Simulation summary

Crystal	Symmetry	Case	Theory	Remark	Result
CrMg3N4	Pmn21	Si-on-N substitution (Si_N) (site 1 of 3), 6.25% Si	PBEsol+DMFT	-	largest long-lived d-shell local moment in the paramagnetic state 1.057 μB; maximum instantaneous local moment of a d shell 1.958 μB
VTiO4	Pmma	-	PBEsol+DMFT	-	largest long-lived d-shell local moment in the paramagnetic state 0.909 μB; maximum instantaneous local moment of a d shell 1.551 μB; quasiparticle mass renormalization 4.027
RhCuF6	P-31c	-	PBEsol+DMFT	-	largest long-lived d-shell local moment in the paramagnetic state 0.953 μB; maximum instantaneous local moment of a d shell 1.341 μB
Ni6In2BiSb	P-6m2	neutral In vacancy, 30-atom cell	PBEsol+DMFT	-	largest long-lived d-shell local moment in the paramagnetic state 0.147 μB; maximum instantaneous local moment of a d shell 0.993 μB
SnTiZr	-	thin (001)-oriented layer, about 8 Å thick (on the ordered crystal's own axes), with Si for the outermost Sn	PBEsol+DMFT	-	largest long-lived d-shell local moment in the paramagnetic state 0.355 μB; maximum instantaneous local moment of a d shell 1.650 μB; quasiparticle mass renormalization 1.158
WFeCa2O6	R3	Nb-on-W substitution (Nb_W), 1 in 4	PBEsol+DMFT	-	largest long-lived d-shell local moment in the paramagnetic state 4.733 μB; maximum instantaneous local moment of a d shell 4.760 μB
CoNi5Cu10	Cmmm	-	PBEsol+DMFT	-	largest long-lived d-shell local moment in the paramagnetic state 1.335 μB; maximum instantaneous local moment of a d shell 1.710 μB; quasiparticle mass renormalization 2.617
MnFeAl	P4/nmm	(100) surface, 5.6 Å film	PBEsol+DMFT	-	largest long-lived d-shell local moment in the paramagnetic state 3.396 μB; maximum instantaneous local moment of a d shell 3.574 μB
Zn2MnN3	Cmc21	(110) surface plane, 9.4 Å film	PBEsol+DMFT	not the ground state	largest long-lived d-shell local moment in the paramagnetic state 2.123 μB; maximum instantaneous local moment of a d shell 2.598 μB
CrLiK2F6	Fm-3m	-	PBEsol+DMFT	-	largest long-lived d-shell local moment in the paramagnetic state 2.930 μB; maximum instantaneous local moment of a d shell 3.014 μB
SrNiCuZn	R3m	-	PBEsol+DMFT	-	largest long-lived d-shell local moment in the paramagnetic state 0.061 μB; maximum instantaneous local moment of a d shell 0.889 μB
SnAlV6	Pm-3	In-on-Al substitution (In_Al), 1 in 4	PBEsol+DMFT	-	largest long-lived d-shell local moment in the paramagnetic state 0.472 μB; maximum instantaneous local moment of a d shell 1.983 μB
FeCuSb	P4/nmm	(100) surface plane, 3.8 Å film	PBEsol+DMFT	-	largest long-lived d-shell local moment in the paramagnetic state 2.604 μB; maximum instantaneous local moment of a d shell 2.783 μB
Mn4Pt3Co2	C2/m	-	PBEsol+DMFT	-	largest long-lived d-shell local moment in the paramagnetic state 3.460 μB; maximum instantaneous local moment of a d shell 3.648 μB
FeBaP	P4/nmm	(100) surface plane, 11.4 Å film	PBEsol+DMFT	-	largest long-lived d-shell local moment in the paramagnetic state 0.723 μB; maximum instantaneous local moment of a d shell 1.777 μB; quasiparticle mass renormalization 1.430
RhCa2N2	I4/mmm	-	PBEsol+DMFT	-	largest long-lived d-shell local moment in the paramagnetic state 0.274 μB; maximum instantaneous local moment of a d shell 1.279 μB
NbTe4	C2/c	-	PBEsol+DMFT	-	largest long-lived d-shell local moment in the paramagnetic state 0.062 μB; maximum instantaneous local moment of a d shell 1.734 μB
CrMoAg6S8	Amm2	-	PBEsol+DMFT	-	largest long-lived d-shell local moment in the paramagnetic state 1.893 μB; maximum instantaneous local moment of a d shell 2.481 μB
L21 GaNi2Hf	-	-	PBEsol+DMFT	-	largest long-lived d-shell local moment in the paramagnetic state 0.090 μB; maximum instantaneous local moment of a d shell 1.011 μB; quasiparticle mass renormalization 1.242
NiPt2Co	Pmm2	(110) surface plane, 6.5 Å film	PBEsol+DMFT	-	largest long-lived d-shell local moment in the paramagnetic state 1.731 μB; maximum instantaneous local moment of a d shell 1.980 μB
CrScMgS4	Imma	Zr-on-Sc substitution (Zr_Sc), 1 in 4	PBEsol+DMFT	-	largest long-lived d-shell local moment in the paramagnetic state 3.317 μB; maximum instantaneous local moment of a d shell 3.500 μB
hexagonal vanadium diboride	-	Te-on-B substitution (Te_B), 6.25% Te	PBEsol+DMFT	-	largest long-lived d-shell local moment in the paramagnetic state 0.238 μB; maximum instantaneous local moment of a d shell 1.830 μB
CoIr2Mn	I-4m2	(100) surface plane, 5.5 Å film	PBEsol+DMFT	-	largest long-lived d-shell local moment in the paramagnetic state 3.722 μB; maximum instantaneous local moment of a d shell 3.853 μB
PtNi2	I41/amd	(001) surface, 5.5 Å film	PBEsol+DMFT	-	largest long-lived d-shell local moment in the paramagnetic state 0.635 μB; maximum instantaneous local moment of a d shell 1.070 μB; quasiparticle mass renormalization 2.599
MoTa2ZrSiGe	C2	-	PBEsol+DMFT	-	largest long-lived d-shell local moment in the paramagnetic state 0.146 μB; maximum instantaneous local moment of a d shell 1.780 μB; quasiparticle mass renormalization 1.052
GaFeCaO4	Cmcm	Co-on-Fe substitution (Co_Fe), 1 in 6	PBEsol+DMFT	-	largest long-lived d-shell local moment in the paramagnetic state 4.688 μB; maximum instantaneous local moment of a d shell 4.717 μB
D019 PtCo3	-	-	PBEsol+DMFT	-	largest long-lived d-shell local moment in the paramagnetic state 0.905 μB; maximum instantaneous local moment of a d shell 1.668 μB
ZrVPt6	P4/mmm	neutral Zr vacancy, 32-atom cell	PBEsol+DMFT	-	largest long-lived d-shell local moment in the paramagnetic state 1.119 μB; maximum instantaneous local moment of a d shell 2.127 μB
Pd5CoAs	P4/mmm	neutral Co-site vacancy (V_Co), 28-atom cell	PBEsol+DMFT	-	largest long-lived d-shell local moment in the paramagnetic state 1.927 μB; maximum instantaneous local moment of a d shell 2.029 μB
diiron carbide	Pbcm	-	PBEsol+DMFT	-	largest long-lived d-shell local moment in the paramagnetic state 1.516 μB; maximum instantaneous local moment of a d shell 2.226 μB; quasiparticle mass renormalization 2.665
FeCo2Ni2	R3m	(11-20) surface, 3.7 Å film	PBEsol+DMFT	-	largest long-lived d-shell local moment in the paramagnetic state 2.729 μB; maximum instantaneous local moment of a d shell 2.887 μB
Ta3Mo	P4/nmm	-	PBEsol+DMFT	-	largest long-lived d-shell local moment in the paramagnetic state 0.110 μB; maximum instantaneous local moment of a d shell 1.716 μB; quasiparticle mass renormalization 1.030